DFT results

Compound & System & Functional & Remark & Quadrupole coupling constant C_Q of ¹¹⁵In [MHz] \\
\hline
amorphous InGaZnO4 (cooled at 3 K/ps) & In atom (bonded to 6 O; 3.51 Å from the defect) at an O vacancy holding one H (charge -1; as H on metal; the missing O was bonded to 2 Ga and 2 Zn; nearest metals Zn at 1.3 Å, Zn at 1.6 Å, Ga at 2.3 Å, In at 2.8 Å and Ga at 3.2 Å) & LAK on r2SCAN geometries & such values missed their lab check, which had only other elements; a learned potential made the glass; it may ionize in a larger cell; metals trap two of the electrons, and in HSE06 such forms are almost never as stable as charge +1 & -223 \\